GeSi5 in R32, (0001) surface, 12.7 Å film, hydrogen-capped | SCAN (remark: doubtful: it includes the strain energy of another functional's geometry) | γ (relative to bulk and molecular H$_2$): 0.159 J/m^2